DFT results

| formula | symmetry | case | functional | remark | result |
|---|---|---|---|---|---|
| tetragonal perovskite SrSnO3 | - | - | r2SCAN+rVV10 | - | net moment 0.00 μB/atom |
| Pb1 S1 | Pnma, no. 62 | Cl incorporated on the S sublattice (Cl(S)) | a hydrogen-like model (on r2SCAN+rVV10's band mass) | a hydrogen-like estimate | defect's donor level, below the conduction-band bottom 0.00 eV; defect's deepest level, from the nearer band edge 0.00 eV |
| (011)-oriented As2 Fe1 V1 surface | P2_1/m, no. 11 | - | r2SCAN | - | surface energy 1.14 J/m2 |
| brownmillerite Sr2In2O5 | Ima2, no. 46 | Ag incorporated on the In sublattice (Ag(In)) | the study of a defect in DD-RSH-CAM (in r2SCAN's lattice) | - | defect's donor level by DD-RSH-CAM, below the conduction-band bottom 2.65 eV; defect's acceptor level by DD-RSH-CAM, above the valence-band top 1.80 eV; defect's deepest level by DD-RSH-CAM, from the nearer band edge 1.80 eV |
| In2Se5 | C2 | - | r2SCAN+rVV10 | - | density 5.26 g/cm³; energy above competing phases 39 meV/atom; cohesive energy 3.13 eV/atom |
| Be1 Na6 O4 | P6_3mc, no. 186 | - | HSE06 | - | calculated band gap 3.68 eV |
| Bi2 O7 Te2 | C2/m, no. 12 | - | r2SCAN | - | depth of the self-trapped hole's level 1.52 eV; hole self-trapping energy 0.425 eV |
| ScIn | P4/mmm | - | r2SCAN+rVV10 | - | bulk modulus 75 GPa |
| (0001)-oriented Ni1 P1 Sm1 surface | P6_3/mmc, no. 194 | spin polarization neglected | r2SCAN | - | work function 2.40 eV |
| Ge3Si13 | P1 | interstitial H | r2SCAN | may include the filling of a band | binding energy of one added H atom -1.68 eV |
| As1 Sb3 Te6 | Cm, no. 8 | - | HSE06 | - | calculated least direct gap 0.58 eV |
| (130)-oriented Cd1 Pt1 Sc1 surface | Cmcm, no. 63 | - | r2SCAN | - | surface energy 1.12 J/m2 |